Simulation summary

Q: What does GGA-PBE give for orthorhombic ordered Cd$_{0.25}$Mg$_{0.25}$Zn$_{0.5}$Te (No. 25)?
A: The first-shell Cd bond distance (max.) is 2.847 Å.

Task: estimate the LDA result for tetragonal C$_{2}$SiV (No. 115).
Answer: magnetic moment 0.07 Bohr magnetons per atom

Task: estimate the WC result for hexagonal LiNi$_{6}$P$_{4}$ (No. 187).
Answer: density of states N(E) averaged over approximately E$_{F}$ ± 0.4 eV 0.525 states/eV per atom

Q: What does GGA-PBE give for trigonal Cu$_{2}$GaO$_{4}$Sc (No. 164)?
A: The shear modulus (VRH average) is 49.83 GPa, the E$_{VRH}$ is 133.6 GPa, the C$_{11}$ is 200.4 GPa, the C$_{12}$ is 74.16 GPa and the C$_{13}$ is 94.55 GPa.

Task: estimate the GGA-PBEsol result for orthorhombic ordered Hf$_{0.25}$Zr$_{0.75}$S$_{2}$ (No. 38).
Answer: effective mass of electrons 0.27 m_0

Task: estimate the r²SCAN result for TaNb4N5 (C2/m) (at 15 GPa).
Answer: first-shell Nb bond distance (max.) 2.353 Å and ΔV/V -4.361 %

Task: estimate the GGA-PBEsol result for C1b CoMnSb.
Answer: magnetic moment 1.01 Bohr magnetons per atom
In the lab, it shows a saturation moment per atom of 1.33 μB (C1b).

Q: What does GGA-PBE give for Fe4CdB4Pb (Cmmm)?
A: The V/N is 11.2 Å3/atom.